MoCl5 adsorbed on a full inhibitor layer of 1-hexene (bound by BuCHCH2 → C6H11* + ½ H2; 3.4 per nm²) on bare W(110) (1.48 nm² cell) was studied in rev-vdW-DF2//r2SCAN+rVV10 (remark: not checked against measurements; it binds more strongly between the inhibitors; the adsorbed precursor is ionized, so this holds only at about one per cell), where its molecular adsorption energy (negative if bound) equals -1.87 eV.
Within r2SCAN+rVV10, tricarbonyl(trimethylenemethane)ruthenium adsorbed on a full inhibitor layer of bis(dimethylamino)dimethylsilane (bound by SiMe2(NMe2)2 + H* → SiC4H12N* + C2H7N; 2.3 per nm²) on hydroxylated monoclinic ZrO2(-111), with 4.5 bridging OH per nm² (1.33 nm² cell) (remark: not checked against measurements; the reference layer relaxed to a lower form) is found to have a molecular adsorption energy (negative if bound) of -0.39 eV.
(cyclopentadienyl)tris(dimethylamido)hafnium adsorbed on a full inhibitor layer of (dimethylamino)trimethylsilane (bound by SiMe3(NMe2) → SiC5H14N* + ½ H2; 1.9 per nm²) on bare Ru(0001) (1.57 nm² cell) was studied in optB88-vdW//r2SCAN+rVV10 (remark: not checked against measurements), where its molecular adsorption energy (negative if bound) equals -0.55 eV.
Within r2SCAN+rVV10, Mo(CO)6 adsorbed on a full inhibitor layer of isopropanol (bound by iPrOH + OH* → C3H7O* + H2O; 3.6 per nm²) on amorphous Al2O3 with 7.2 OH per 100 Å² of surface (1.11 nm² of surface per supercell) (remark: not checked against measurements; one patch of a glass that a learned potential made; the slab has a lower form) is found to have a molecular adsorption energy (negative if bound) of -0.50 eV.